Calculated properties

Calculations on half-Heusler NbIrSn (-0.8% biaxial strain in the (001) plane) with optB86b-vdW yield an E_strained − E_unstrained of 2.201 meV atom⁻¹ and a mean in-plane normal stress in the tension-positive convention of -2.164 GPa.

Calculations on Pd4PtAg4 (I4/mmm) (+1% uniaxial strain along [001]) with EAM (force field) yield an E_strained − E_unstrained of 0.329 meV atom⁻¹ and an axial stress under uniaxial loading (tensile positive) of 0.694 GPa.

With HSE06, we obtain for Sc3As2S (Immm) (-2% biaxial strain in the (100) plane) an E_strained − E_unstrained of 10.18 meV atom⁻¹ and a mean in-plane normal stress in the tension-positive convention of -4.357 GPa.

Calculations on BaSrMg4Ag6 (P6/mmm) (+1.5% biaxial strain in the (10-10) plane) with r2SCAN (remark: doubtful) yield an E_strained − E_unstrained of 3.004 meV atom⁻¹.

With LDA, we obtain for SnSb2Te4 (R-3m) (-1.5% uniaxial strain along [1-100]) an E_strained − E_unstrained of 1.192 meV atom⁻¹ and an axial stress under uniaxial loading (tensile positive) of -0.804 GPa.

Calculations on YTeH (P-6m2) (-1.2% uniaxial strain along [0001]) with PBEsol yield an E_strained − E_unstrained of 1.201 meV atom⁻¹ and an axial stress under uniaxial loading (tensile positive) of -1.653 GPa.

With PBEsol, we obtain for Mg2Si (Fm-3m) (-2.4% uniaxial strain along [001]) an E_strained − E_unstrained of 4.339 meV atom⁻¹ and an axial stress under uniaxial loading (tensile positive) of -2.736 GPa.

Calculations on Ga2AlNP2 (I-4m2) (-3% uniaxial strain along [001]) with MS-PBEl yield an E_strained − E_unstrained of 5.792 meV atom⁻¹ and an axial stress under uniaxial loading (tensile positive) of -3.634 GPa.

Calculations on PbSnSe2 (P4/mmm) (+1.6% biaxial strain in the (001) plane, other dimensions held) with PET-OMAD-S (machine-learned potential) yield an E_strained − E_unstrained of 5.547 meV atom⁻¹ and a mean in-plane normal stress in the tension-positive convention of 1.964 GPa.

Calculations on RbTaSCl4 (C2) (+1% biaxial strain in the (010) plane) with PBEsol yield an E_strained − E_unstrained of 0.302 meV atom⁻¹ and a mean in-plane normal stress in the tension-positive convention of 0.175 GPa.

With PET-MAD-S 1.6 (machine-learned potential), we obtain for Ag2AlAsS4 (P1) (+2.4% biaxial strain in the (001) plane) an E_strained − E_unstrained of 2.396 meV atom⁻¹ and a mean in-plane normal stress in the tension-positive convention of 0.521 GPa.

Calculations on Li2Tl2STe3 (C2) (-1% biaxial strain in the (001) plane) with PBEsol yield an E_strained − E_unstrained of 0.741 meV atom⁻¹ and a mean in-plane normal stress in the tension-positive convention of -0.388 GPa.